| Formula | Symmetry | Case | Functional | Remark | Result |
|---|---|---|---|---|---|
| Cu7Ni | I4/mmm | - | MACE-MPA-0 (machine-learned potential) | - | elastic stiffness constant C44 84.33 GPa; Poisson's ratio ν_H in the Hill approximation 0.334; polycrystalline longitudinal sound velocity 4.835 km/s; shear sound speed (polycrystalline) 2.412 km/s; Debye temperature (elastic) 353.1 K |
| Ti3S4SeTe | P3m1 | - | r2SCAN+D3(BJ) | - | mean atomic volume 20.7 Å3/atom |
| In5N2Sb3 | Imm2 | - | HSE06 | - | calculated E_gap 0.00 eV |
| NbGaO4 | P1 | P1-type order, 59% pairs of dissimilar atoms | optB88-vdW | doubtful: it includes the strain energy of another functional's geometry | E_form -2.55 eV per atom |
| NbMn2Te6 | C2/m | - | rVV10 | - | lowest optical-branch frequency at the BZ center (negative for an imaginary mode) -42.51 cm^-1 |
| Hf2TiS6 | P-31m | - | PET-OMat-S (machine-learned potential) | doubtful: it includes the strain energy of another functional's geometry | E_form -1.47 eV per atom |
| NbS2 | R-3m | [11-20] axis strained uniaxially by -2% | HSE06+D3(BJ) | - | N(E) within ~0.2 eV of E_F 0.443 states/eV per atom; ⟨v_F⟩ 5.775 10⁵ m/s; energy difference ΔE with respect to the unstrained lattice 4.410 meV atom⁻¹; stress along the uniaxial loading direction (positive for tension) -3.827 GPa |
| NbWO4 | I41md | - | HSE06 | doubtful: it includes the strain energy of another functional's geometry | E_form -2.25 eV per atom |